Calculated properties

At the DFT (LDA) level, ordered ScTe0.75Se0.25 in Cmmm shows a density of states within about 0.4 eV of the Fermi level of 0.653 states/eV per atom.

At the WC level, Pd1 V2 in Cmcm shows a density of states within about 0.4 eV of the Fermi level of 1.104 states/eV per atom.

According to DFT-PBEsol, VPt2 in I41/amd has a density of states within about 0.4 eV of the Fermi level of 1.015 states/eV per atom.

At the LAK level, SrCa3Hf4Sb8 in R-3m shows a density of states within about 0.4 eV of the Fermi level of 0.190 states/eV per atom.

At the MS-PBEl level, Hf2 Nb1 Te6 in P-31c shows a density of states within about 0.4 eV of the Fermi level of 0.519 states/eV per atom.

According to DFT-PBEsol, TaMn3Pd12 in P4/mmm has a density of states within about 0.4 eV of the Fermi level of 0.752 states/eV per atom, a spin polarisation near the Fermi level of 16.16 % and a largest spin moment on one atom of 3.873 μB.

At the hybrid DFT (HSE06) level, Al1 Cu2 Fe4 Hf4 In3 Rh2 in Fmm2 shows a density of states within about 0.4 eV of the Fermi level of 0.254 states/eV per atom, a spin polarisation near the Fermi level of 11.26 % and a largest spin moment on one atom of 2.753 μB.

At the DFT (r2SCAN) level, Co2Si3Ge in Pn-3m shows a density of states within about 0.4 eV of the Fermi level of 0.317 states/eV per atom.

According to r2SCAN+rVV10, Ga2 Mn1 O8 Sb1 in Cmmm has a density of states within about 0.4 eV of the Fermi level of 0.267 states/eV per atom, a spin polarisation near the Fermi level of 73.48 % and a largest spin moment on one atom of 2.651 μB.

According to hybrid DFT (HSE06), Pb1 Y1 Zn1 in P63/mmc (-2.25% isotropic strain within the (11-20) plane) has a density of states within about 0.4 eV of the Fermi level of 0.139 states/eV per atom.

According to DFT (r2SCAN), Mg6SiGe3 in Amm2 has a density of states within about 0.4 eV of the Fermi level of 0.274 states/eV per atom.

At the r2SCAN-L level, BaCaCu8P4 in C2/m shows a density of states within about 0.4 eV of the Fermi level of 0.355 states/eV per atom.

According to hybrid DFT (HSE06), InGaAlSb3 in P1 (P1 order) (remark: doubtful: the cells may differ in a second way, such as a distortion that only some of them made, so their differences needn't come from the stated change) has a density of states within about 0.4 eV of the Fermi level of 0.344 states/eV per atom.

At the DFT (LDA) level, Ca1 Co1 Ni1 Si2 in Imma shows a density of states within about 0.4 eV of the Fermi level of 0.623 states/eV per atom.

According to r2SCAN+SOC, Ge4 Ir5 Ru1 Ta2 in I4/mmm (+1.6% isotropic strain within the (001) plane) has a density of states within about 0.4 eV of the Fermi level of 0.517 states/eV per atom.

According to WC, Bi2Ir2O7 pyrochlore has a density of states within about 0.4 eV of the Fermi level of 0.338 states/eV per atom.

According to DFT (r2SCAN), Pd12 Ta1 Ti1 V2 in I4/mmm has a density of states within about 0.4 eV of the Fermi level of 0.435 states/eV per atom and a largest spin moment on one atom of 1.879 μB.

According to DFT (r2SCAN), As6 Ga4 In3 N1 in R3m has a density of states within about 0.4 eV of the Fermi level of 0.085 states/eV per atom.

At the rev-vdW-DF2 level, S1 Se3 Ti1 W1 in C2/m shows a density of states within about 0.4 eV of the Fermi level of 0.614 states/eV per atom.

According to r2SCAN+SOC, N8 Ti3 Y5 in R-3m ([1-100] axis strained uniaxially by -0.8%) has a density of states within about 0.4 eV of the Fermi level of 0.275 states/eV per atom.

According to hybrid DFT (HSE06), La3 N6 V2 in I4/mmm has a density of states within about 0.4 eV of the Fermi level of 0.128 states/eV per atom.

At the DFT (LDA) level, TaW3Se8 in P-6m2 (+1% uniaxial strain along [11-20]) shows a density of states within about 0.4 eV of the Fermi level of 0.202 states/eV per atom.

At the DFT (r2SCAN) level, Al1 As3 Ga1 In4 N3 in Cm (at 15 GPa) (remark: doubtful: the cell's symmetry or starting geometry may have kept it from a lower structure) shows a density of states within about 0.4 eV of the Fermi level of 0.159 states/eV per atom.

According to DFT-PBEsol, Mo1 O8 Ti2 Zr1 in P422 (at 1.5 GPa) has a density of states within about 0.4 eV of the Fermi level of 0.238 states/eV per atom, a spin polarisation near the Fermi level of 43.11 % and a largest spin moment on one atom of 1.507 μB.